Computed values

r2SCAN run on YbIrIn5 (P4/mmm) finished: shear modulus = 38.8 GPa, Young's modulus = 99 GPa
PBE run on MgIn (P4/mmm, No. 123) finished: shear modulus = 13 GPa, Young's modulus = 35 GPa
PBE run on CeNiAl (P-62m, No. 189) finished: shear modulus = 40.6 GPa, Young's modulus = 106 GPa
r2SCAN run on MoCrC (Pna21, No. 33) finished: shear modulus = 127 GPa, Young's modulus = 321 GPa